Simulation summary

Formula & Space group & Case & Functional & Remark & Result \\
\hline
orthorhombic La₂OS₂ & Cmc2₁ & - & DFT-r2SCAN & - & specific heat cv at 298 K 0.319 J/(g K) \\
cubic DyCu₄In & F4̄3m & p-type carriers & DFT-HSE06 & - & 600 K Seebeck coefficient when doped to 1e+18 carriers per cubic centimeter 22 μV K⁻¹; 600 K Seebeck coefficient when doped to 1e+19 carriers per cubic centimeter 27 μV K⁻¹; 600 K Seebeck coefficient when doped to 1e+20 carriers per cubic centimeter 66 μV K⁻¹; 600 K Seebeck coefficient when doped to 1e+21 carriers per cubic centimeter 125 μV K⁻¹ \\
orthorhombic SrAu₂Al₅ & Immm & - & PBEsol+SOC & - & phonon energy at which the cumulative resistivity at 77 K reaches 50% of its total 10 meV \\
rhombohedral Lu₂(CN₂)₃ & R32 & - & DFT-r2SCAN & signs depend on the cell's orientation & NLO coefficient d11 3.67 pm/V \\
Hg3ZnS4 & P-43m & electrons & HSE06+SOC & - & 600 K Seebeck coefficient when doped to 1e+18 carriers per cubic centimeter -299 μV K⁻¹; 600 K Seebeck coefficient when doped to 1e+19 carriers per cubic centimeter -129 μV K⁻¹ \\
tetragonal Lu₂MgGe₂ & P4/mbm & - & r²SCAN+SOC & The undoped crystal's own electrons and holes change the coefficient by 10 μV/K or more up to 10²¹ per cm³ at 300 K, up to 10²¹ at 600 K and up to 10²¹ at 900 K, and the second set's often at heavier doping and lower temperature too. Those values hang on the overlap, and on giving electrons and holes the same relaxation time. r2SCAN can close a real gap. HSE06 gives these bands no gap & intrinsic Saa(300 K) 6 μV K⁻¹; intrinsic Saa(600 K) 12 μV K⁻¹; intrinsic Saa(900 K) 18 μV K⁻¹; Seebeck coefficient Sc of the undoped material at 300 K -1 μV K⁻¹; Seebeck coefficient Sc of the undoped material at 600 K -3 μV K⁻¹; Seebeck coefficient Sc of the undoped material at 900 K -5 μV K⁻¹ \\
monoclinic MoO₃ & Pc & p-type carriers & HSE06+SOC & - & 300 K Seebeck coefficient when doped to 1e+18 carriers per cubic centimeter 722 μV K⁻¹; 300 K Seebeck coefficient when doped to 1e+19 carriers per cubic centimeter 524 μV K⁻¹; 300 K Seebeck coefficient when doped to 1e+20 carriers per cubic centimeter 334 μV K⁻¹; 300 K Seebeck coefficient when doped to 1e+21 carriers per cubic centimeter 169 μV K⁻¹ \\
rhombohedral TlTmSe₂ & R3̄m & p-type carriers & DFT-HSE06 & - & 600 K Seebeck coefficient when doped to 1e+18 carriers per cubic centimeter 426 μV K⁻¹; 600 K Seebeck coefficient when doped to 1e+19 carriers per cubic centimeter 235 μV K⁻¹; 600 K Seebeck coefficient when doped to 1e+20 carriers per cubic centimeter 85 μV K⁻¹ \\